First-principles data

At the DFT (r2SCAN) level, a (010) slab of cation-ordered orthorhombic ZnTiN2 shows a surface energy γ of 1.79 J m⁻².
At the hybrid DFT (HSE06) level, Bi2Sn2Te5 [P-3m1] shows a theoretical band-gap energy of 0.00 eV.
According to DFT (r2SCAN), a (201) slab of Ta3O8 (tantalum oxide) [Pmc21, #26] has a workfunction of 7.38 eV.
According to DFT (r2SCAN), Ag2S (silver sulfide) [Cmcm, #63] has an Eb (hydrogenic donor) of 31.9 meV, a donor Bohr radius of 18.7 Å and a static permittivity εs in the screened Coulomb potential of a point charge of 12.0.